Compound  Space group  Functional  Result
monoclinic Fe$_{2}$As$_{2}$SbP  C2/m  r²SCAN  density 7.380 g/cm³; mean distance to the nearest neighbour 2.348 Å; lattice constant a 10.63 Å; lattice constant b 5.814 Å; lattice constant c 8.019 Å; β of the conventional cell 131.2 °
CdCuSi2P4  I-4  r²SCAN  density 3.800 g/cm³; mean distance to the nearest neighbour 2.297 Å; lattice constant a 5.488 Å; lattice constant c 10.33 Å; mean distance from Cu to its 4 nearest neighbours 2.296 Å; mean distance from Cd to its 4 nearest neighbours 2.524 Å
triclinic CuAg$_{3}$Sn$_{2}$S$_{4}$Se$_{2}$  P1  r²SCAN  density 5.187 g/cm³; mean distance to the nearest neighbour 2.410 Å; lattice constant a 6.778 Å; lattice constant b 7.004 Å; lattice constant c 7.070 Å; mean distance from Ag to its 4 nearest neighbours 2.586 Å
RuPN  Pmn21  r²SCAN  density 7.019 g/cm³; mean distance to the nearest neighbour 1.824 Å; lattice constant a 2.800 Å; lattice constant b 4.546 Å; lattice constant c 5.429 Å; mean distance from N to its nearest neighbour 1.693 Å
cubic Sr$_{2}$HfZrO$_{6}$  Fm$\bar{3}$m  PBEsol  density 6.446 g/cm³; mean distance to the nearest neighbour 2.222 Å; lattice constant a 8.230 Å; mean distance from Sr to its 12 nearest neighbours 2.910 Å
monoclinic FeCo$_{2}$Pd$_{2}$Pt  Cm  PBEsol  density 12.36 g/cm³; mean distance to the nearest neighbour 2.498 Å; lattice constant a 25.66 Å; lattice constant b 2.666 Å; lattice constant c 4.637 Å; β of the conventional cell 99.82 °
monoclinic Ga$_{5}$Al$_{2}$N$_{5}$AsP  Cm  r²SCAN  density 5.058 g/cm³; mean distance to the nearest neighbour 1.997 Å; lattice constant a 24.25 Å; lattice constant b 3.372 Å; lattice constant c 4.732 Å; β of the conventional cell 101.0 °
ZnCdHgS3  Cc  HSE06  density 5.562 g/cm³; mean distance to the nearest neighbour 2.418 Å; lattice constant a 12.18 Å; lattice constant b 7.035 Å; lattice constant c 6.617 Å; β of the conventional cell 90.06 °
monoclinic Ba$_{2}$Bi$_{3}$SbO$_{8}$  Cm  rev-vdW-DF2  density 6.822 g/cm³; mean distance to the nearest neighbour 2.147 Å; lattice constant a 19.62 Å; lattice constant b 4.411 Å; lattice constant c 6.508 Å; β of the conventional cell 95.70 °
orthorhombic SrLa$_{2}$Ir$_{6}$Si$_{6}$  Fmmm  r²SCAN  density 10.56 g/cm³; mean distance to the nearest neighbour 2.571 Å; lattice constant a 5.847 Å; lattice constant b 10.35 Å; lattice constant c 17.54 Å; mean distance from Sr to its 16 nearest neighbours 3.266 Å
monoclinic Mn$_{2}$CoIrNi$_{5}$  Cm  r²SCAN  density 10.26 g/cm³; mean distance to the nearest neighbour 2.471 Å; lattice constant a 10.87 Å; lattice constant b 3.583 Å; lattice constant c 5.731 Å; β of the conventional cell 108.3 °
orthorhombic Al$_{6}$SO$_{2}$Se$_{6}$  Imm2  HSE06  density 3.252 g/cm³; mean distance to the nearest neighbour 2.077 Å; lattice constant a 11.02 Å; lattice constant b 11.49 Å; lattice constant c 5.643 Å; mean distance from S to its 2 nearest neighbours 2.178 Å
orthorhombic Bi$_{3}$Sb$_{5}$O$_{4}$S$_{8}$  Imm2  r2SCAN+D3(BJ)  density 6.326 g/cm³; mean distance to the nearest neighbour 2.419 Å; lattice constant a 5.480 Å; lattice constant b 5.490 Å; lattice constant c 27.16 Å; mean distance from Bi to its 4 nearest neighbours 2.508 Å
triclinic Sc$_{10}$FeRu  P$\bar{1}$  r²SCAN  density 3.830 g/cm³; mean distance to the nearest neighbour 2.776 Å; lattice constant a 5.828 Å; lattice constant b 6.568 Å; lattice constant c 7.829 Å; mean distance from Fe to its 8 nearest neighbours 2.715 Å
tetragonal CoPt$_{2}$Rh$_{12}$  I4/m  r²SCAN  density 13.51 g/cm³; mean distance to the nearest neighbour 2.653 Å; lattice constant a 6.018 Å; lattice constant c 11.43 Å; mean distance from Pt to its 12 nearest neighbours 2.708 Å; mean distance from Co to its 12 nearest neighbours 2.664 Å
tetragonal Y$_{2}$VAsO$_{8}$  I$\bar{4}$m2  PBEsol  density 4.551 g/cm³; mean distance to the nearest neighbour 1.806 Å; lattice constant a 7.086 Å; lattice constant c 6.273 Å; mean distance from V to its 4 nearest neighbours 1.710 Å; mean distance from As to its 4 nearest neighbours 1.708 Å